Formula	Symmetry	Functional	Result
Ir₂Ga₅	#15	r2SCAN	44 component of the elastic stiffness tensor in Voigt notation 74.1 GPa; 55 component of the elastic stiffness tensor in Voigt notation 79.4 GPa; 66 component of the elastic stiffness tensor in Voigt notation 68.8 GPa; 15 component of the elastic stiffness tensor in Voigt notation 17.1 GPa; 25 component of the elastic stiffness tensor in Voigt notation 14.8 GPa; 35 component of the elastic stiffness tensor in Voigt notation 43.1 GPa
C₁₆H₂₀Gd₂O₂₀S₂	#2	r2SCAN+rVV10	44 component of the elastic stiffness tensor in Voigt notation 16.1 GPa; 55 component of the elastic stiffness tensor in Voigt notation 7.5 GPa; 66 component of the elastic stiffness tensor in Voigt notation 15.8 GPa; 14 component of the elastic stiffness tensor in Voigt notation 4.2 GPa; 15 component of the elastic stiffness tensor in Voigt notation 2.8 GPa; 16 component of the elastic stiffness tensor in Voigt notation -1.5 GPa
BiHgN	#12	r2SCAN+rVV10	11 component of the elastic stiffness tensor in Voigt notation 52.9 GPa; 12 component of the elastic stiffness tensor in Voigt notation 32.9 GPa; 13 component of the elastic stiffness tensor in Voigt notation 3.5 GPa; 22 component of the elastic stiffness tensor in Voigt notation 58.6 GPa; 23 component of the elastic stiffness tensor in Voigt notation 3.8 GPa; 33 component of the elastic stiffness tensor in Voigt notation 9.4 GPa
312 MAX phase Hf₃SnC₂	-	r2SCAN	11 component of the elastic stiffness tensor in Voigt notation 339 GPa; 12 component of the elastic stiffness tensor in Voigt notation 86.7 GPa; 13 component of the elastic stiffness tensor in Voigt notation 91.7 GPa; 33 component of the elastic stiffness tensor in Voigt notation 314 GPa; 44 component of the elastic stiffness tensor in Voigt notation 115 GPa
CuMg2TeO6	P1	r2SCAN	44 component of the elastic stiffness tensor in Voigt notation 49.7 GPa; 55 component of the elastic stiffness tensor in Voigt notation 65.6 GPa; 66 component of the elastic stiffness tensor in Voigt notation 81.7 GPa; 14 component of the elastic stiffness tensor in Voigt notation 3.0 GPa; 15 component of the elastic stiffness tensor in Voigt notation -3.9 GPa; 16 component of the elastic stiffness tensor in Voigt notation 18.8 GPa
Cs3Fe2S4	Pnma	r2SCAN+rVV10	11 component of the elastic stiffness tensor in Voigt notation 42.9 GPa; 12 component of the elastic stiffness tensor in Voigt notation 16.2 GPa; 13 component of the elastic stiffness tensor in Voigt notation 14.2 GPa; 22 component of the elastic stiffness tensor in Voigt notation 50.5 GPa; 23 component of the elastic stiffness tensor in Voigt notation 16.9 GPa; 33 component of the elastic stiffness tensor in Voigt notation 44.0 GPa
Sr₈SnBi₅	#82	r2SCAN+rVV10	11 component of the elastic stiffness tensor in Voigt notation 66.0 GPa; 12 component of the elastic stiffness tensor in Voigt notation 12.1 GPa; 13 component of the elastic stiffness tensor in Voigt notation 14.1 GPa; 33 component of the elastic stiffness tensor in Voigt notation 68.8 GPa; 44 component of the elastic stiffness tensor in Voigt notation 15.2 GPa; 66 component of the elastic stiffness tensor in Voigt notation 13.0 GPa
ordered Hf₀.₅Ti₀.₅Ni₂Al	#187	r2SCAN	11 component of the elastic stiffness tensor in Voigt notation 289 GPa; 12 component of the elastic stiffness tensor in Voigt notation 116 GPa; 13 component of the elastic stiffness tensor in Voigt notation 110 GPa; 33 component of the elastic stiffness tensor in Voigt notation 279 GPa; 44 component of the elastic stiffness tensor in Voigt notation 52.2 GPa
Cu₃Au₂Si	#8	r2SCAN	11 component of the elastic stiffness tensor in Voigt notation 215 GPa; 12 component of the elastic stiffness tensor in Voigt notation 108 GPa; 13 component of the elastic stiffness tensor in Voigt notation 109 GPa; 22 component of the elastic stiffness tensor in Voigt notation 171 GPa; 23 component of the elastic stiffness tensor in Voigt notation 148 GPa; 33 component of the elastic stiffness tensor in Voigt notation 156 GPa
Zr₆AgBi₂	#189	r2SCAN	11 component of the elastic stiffness tensor in Voigt notation 182 GPa; 12 component of the elastic stiffness tensor in Voigt notation 81.0 GPa; 13 component of the elastic stiffness tensor in Voigt notation 81.7 GPa; 33 component of the elastic stiffness tensor in Voigt notation 137 GPa; 44 component of the elastic stiffness tensor in Voigt notation 63.6 GPa
SrSn₄Te₅	#71	r2SCAN+rVV10	11 component of the elastic stiffness tensor in Voigt notation 78.8 GPa; 12 component of the elastic stiffness tensor in Voigt notation 4.4 GPa; 13 component of the elastic stiffness tensor in Voigt notation 47.4 GPa; 22 component of the elastic stiffness tensor in Voigt notation 124 GPa; 23 component of the elastic stiffness tensor in Voigt notation 5.0 GPa; 33 component of the elastic stiffness tensor in Voigt notation 80.5 GPa
VW₄Mo	#12	r2SCAN	44 component of the elastic stiffness tensor in Voigt notation 121 GPa; 55 component of the elastic stiffness tensor in Voigt notation 135 GPa; 66 component of the elastic stiffness tensor in Voigt notation 121 GPa; 15 component of the elastic stiffness tensor in Voigt notation 21.9 GPa; 25 component of the elastic stiffness tensor in Voigt notation 0.3 GPa; 35 component of the elastic stiffness tensor in Voigt notation -21.4 GPa
ordered BaZn₂In₁.₅Al₀.₅	#115	r2SCAN	11 component of the elastic stiffness tensor in Voigt notation 87.4 GPa; 12 component of the elastic stiffness tensor in Voigt notation 17.1 GPa; 13 component of the elastic stiffness tensor in Voigt notation 36.0 GPa; 33 component of the elastic stiffness tensor in Voigt notation 77.6 GPa; 44 component of the elastic stiffness tensor in Voigt notation 23.4 GPa; 66 component of the elastic stiffness tensor in Voigt notation 24.4 GPa
Y₃Ir₄P₄	#71	r2SCAN	44 component of the elastic stiffness tensor in Voigt notation 80.1 GPa; 55 component of the elastic stiffness tensor in Voigt notation 73.8 GPa; 66 component of the elastic stiffness tensor in Voigt notation 103 GPa
Hf3Ni2Pt2As4	Pm	r2SCAN	44 component of the elastic stiffness tensor in Voigt notation 66.1 GPa; 55 component of the elastic stiffness tensor in Voigt notation 40.6 GPa; 66 component of the elastic stiffness tensor in Voigt notation 61.2 GPa; 15 component of the elastic stiffness tensor in Voigt notation -15.7 GPa; 25 component of the elastic stiffness tensor in Voigt notation -22.6 GPa; 35 component of the elastic stiffness tensor in Voigt notation -24.0 GPa
ordered Cd₀.₅Zn₀.₅Te₀.₅Se₀.₅	#9	r2SCAN+rVV10	46 component of the elastic stiffness tensor in Voigt notation -0.1 GPa
Ni₄PdPt	#47	r2SCAN	44 component of the elastic stiffness tensor in Voigt notation 106 GPa; 55 component of the elastic stiffness tensor in Voigt notation 67.6 GPa; 66 component of the elastic stiffness tensor in Voigt notation 124 GPa
Ag₂PdAlF₆	#2	r2SCAN	11 component of the elastic stiffness tensor in Voigt notation 119 GPa; 12 component of the elastic stiffness tensor in Voigt notation 80.3 GPa; 13 component of the elastic stiffness tensor in Voigt notation 60.7 GPa; 22 component of the elastic stiffness tensor in Voigt notation 112 GPa; 23 component of the elastic stiffness tensor in Voigt notation 52.0 GPa; 33 component of the elastic stiffness tensor in Voigt notation 77.1 GPa
La4Co3FeO12	P-1	r2SCAN+U	45 component of the elastic stiffness tensor in Voigt notation -6.9 GPa; 46 component of the elastic stiffness tensor in Voigt notation 9.2 GPa; 56 component of the elastic stiffness tensor in Voigt notation 7.9 GPa
C₈H₆Cl₂Cu₂N₄	#14	r2SCAN+rVV10	44 component of the elastic stiffness tensor in Voigt notation 14.7 GPa; 55 component of the elastic stiffness tensor in Voigt notation 10.7 GPa; 66 component of the elastic stiffness tensor in Voigt notation 24.1 GPa; 15 component of the elastic stiffness tensor in Voigt notation -5.2 GPa; 25 component of the elastic stiffness tensor in Voigt notation -1.2 GPa; 35 component of the elastic stiffness tensor in Voigt notation -7.0 GPa
Zr₃Ga₇	#12	r2SCAN	46 component of the elastic stiffness tensor in Voigt notation -0.5 GPa
Y₆P₃TeSe₂	#12	r2SCAN	11 component of the elastic stiffness tensor in Voigt notation 180 GPa; 12 component of the elastic stiffness tensor in Voigt notation 27.9 GPa; 13 component of the elastic stiffness tensor in Voigt notation 35.3 GPa; 22 component of the elastic stiffness tensor in Voigt notation 153 GPa; 23 component of the elastic stiffness tensor in Voigt notation 66.5 GPa; 33 component of the elastic stiffness tensor in Voigt notation 143 GPa
C7H3NO4Pb	P21/c	r2SCAN+rVV10	46 component of the elastic stiffness tensor in Voigt notation 4.4 GPa
YSc₃Se₄	#65	r2SCAN	44 component of the elastic stiffness tensor in Voigt notation 24.0 GPa; 55 component of the elastic stiffness tensor in Voigt notation 90.8 GPa; 66 component of the elastic stiffness tensor in Voigt notation 23.6 GPa
Fe₁₃Ir₃	#123	r2SCAN	11 component of the elastic stiffness tensor in Voigt notation 284 GPa; 12 component of the elastic stiffness tensor in Voigt notation 167 GPa; 13 component of the elastic stiffness tensor in Voigt notation 161 GPa; 33 component of the elastic stiffness tensor in Voigt notation 305 GPa; 44 component of the elastic stiffness tensor in Voigt notation 122 GPa; 66 component of the elastic stiffness tensor in Voigt notation 114 GPa
Y₅TiP₆	#12	r2SCAN	44 component of the elastic stiffness tensor in Voigt notation 81.5 GPa; 55 component of the elastic stiffness tensor in Voigt notation 80.9 GPa; 66 component of the elastic stiffness tensor in Voigt notation 66.5 GPa; 15 component of the elastic stiffness tensor in Voigt notation -20.2 GPa; 25 component of the elastic stiffness tensor in Voigt notation 19.8 GPa; 35 component of the elastic stiffness tensor in Voigt notation -0.4 GPa
Ba₃SnS₄	#25	r2SCAN+rVV10	44 component of the elastic stiffness tensor in Voigt notation 4.5 GPa; 55 component of the elastic stiffness tensor in Voigt notation 41.8 GPa; 66 component of the elastic stiffness tensor in Voigt notation 17.6 GPa
SrPd₅Ge₂	#71	r2SCAN	44 component of the elastic stiffness tensor in Voigt notation 30.2 GPa; 55 component of the elastic stiffness tensor in Voigt notation 63.1 GPa; 66 component of the elastic stiffness tensor in Voigt notation 44.4 GPa
RhGa₂Al	#63	r2SCAN	11 component of the elastic stiffness tensor in Voigt notation 106 GPa; 12 component of the elastic stiffness tensor in Voigt notation 110 GPa; 13 component of the elastic stiffness tensor in Voigt notation 98.7 GPa; 22 component of the elastic stiffness tensor in Voigt notation 287 GPa; 23 component of the elastic stiffness tensor in Voigt notation 92.1 GPa; 33 component of the elastic stiffness tensor in Voigt notation 198 GPa
Sr₄CoTaO₈	#65	r2SCAN+U	11 component of the elastic stiffness tensor in Voigt notation 261 GPa; 12 component of the elastic stiffness tensor in Voigt notation 78.4 GPa; 13 component of the elastic stiffness tensor in Voigt notation 93.1 GPa; 22 component of the elastic stiffness tensor in Voigt notation 256 GPa; 23 component of the elastic stiffness tensor in Voigt notation 74.9 GPa; 33 component of the elastic stiffness tensor in Voigt notation 263 GPa
Ta₃O₆N	#8	r2SCAN	44 component of the elastic stiffness tensor in Voigt notation 57.1 GPa; 55 component of the elastic stiffness tensor in Voigt notation 58.1 GPa; 66 component of the elastic stiffness tensor in Voigt notation 52.4 GPa; 15 component of the elastic stiffness tensor in Voigt notation 0.1 GPa; 25 component of the elastic stiffness tensor in Voigt notation 4.0 GPa; 35 component of the elastic stiffness tensor in Voigt notation 2.8 GPa
BaPd₄Pt	#65	r2SCAN	44 component of the elastic stiffness tensor in Voigt notation 62.2 GPa; 55 component of the elastic stiffness tensor in Voigt notation 51.8 GPa; 66 component of the elastic stiffness tensor in Voigt notation 40.8 GPa